| Compound | System | Method | Remark | Result |
|---|---|---|---|---|
| N substituting for Si, plus added H, near the SiO2/Si(001) interface in structural model 2 | distance from interface 1 into the amorphous SiO2: 0.8 Å | HISS | one site in one model; one charge is only metastable; includes a wider rearrangement of the stack; its depth differs with its charge; the same calculation in HSE06 missed its lab check | (0/-1) charge transition level above the Si VBM 4.16 eV; (0/-2) charge transition level above the Si VBM 2.86 eV |
| Si vacancy near the Al2O3/Si(001) interface | on the Si side, 4.6 Å from interface 1 (Al2O3 on the top (001) face of Si), site with 4 Si nearest neighbors | HISS | one site in one model; one charge is only metastable; a nearby site is lower; a lower state of another sort isn't counted; not converged with the cell's size; the same calculation in HSE06 missed its lab check | (+2/+1) charge transition level above the Si VBM -0.13 eV |
| H_i close to the Si(001)–Si2N2O boundary | 1.3 Å deep in the Si from interface 2, bonds to 2 Si at charge +1 vs. 1 Si at charge -1 | HISS | one site in one model; a metastable level in HSE06; the same calculation in HSE06 missed its lab check | (+1/0) charge transition level above the Si VBM 1.02 eV; (0/-1) charge transition level above the Si VBM 0.98 eV |
| interstitial H near the interface of Si3N4 on Si(001) | 0.4 Å into the amorphous Si3N4 from interface 1, bonded to 1 N at charge +1, bonded to 1 Si at charge -1 | HISS | one site in one model; a metastable level in HSE06; its rebonding leaves an atom further out short of a bond; the same calculation in HSE06 missed its lab check | (0/-1) charge transition level above the Si VBM 0.65 eV |
| O-vacancy defect near the interface between HfSiO4 and Si(001) | lower Si(001)/HfSiO4 interface (no. 2), 0.7 Å into the amorphous HfSiO4, site bonded to 2 Hf + 1 Si | HSE06 | one site in one model; a metastable level; not converged with the cell's size; a lower structure may be missing; this method missed its lab check | (+2/+1) charge transition level above the Si VBM 0.15 eV; energy from the +2/+1 defect level up to the conduction band minimum of silicon 0.98 eV; thermodynamic transition level ε(+2/+1) relative to the valence band maximum of amorphous HfSiO4 3.47 eV; depth of the (+2/+1) defect level below the conduction band edge of amorphous HfSiO4 2.43 eV |
| O vacancy with 2 N in place of 2 O beside it near the interface of HfO2 on Si(001) | located 0.3 Å into the amorphous HfO2 film from interface 1, the upper (001) silicon surface | HISS | one site in one model; a metastable level in HSE06; includes a wider rearrangement of the stack; its rebonding leaves an atom further out short of a bond; the same calculation in HSE06 missed its lab check | (-1/-2) charge transition level above the Si VBM 1.21 eV |
| interstitial Si near the interface of Si4O5N2 on Si(001) | 1.2 Å into the Si from interface 1, bonded to 1 N + 1 O + 1 Si at charge +2, bonded to 1 N + 3 Si at charge 0 | HSE06 | one site in one model; a metastable level; this method missed its lab check | (+2/+1) charge transition level above the Si VBM 0.43 eV; energy from the +2/+1 defect level up to the conduction band minimum of silicon 0.69 eV; thermodynamic transition level ε(+2/+1) relative to the valence band maximum of amorphous Si4O5N2 2.93 eV; depth of the (+2/+1) defect level below the conduction band edge of amorphous Si4O5N2 3.07 eV; (+1/0) charge transition level above the Si VBM 0.30 eV; energy from the +1/0 defect level up to the conduction band minimum of silicon 0.82 eV |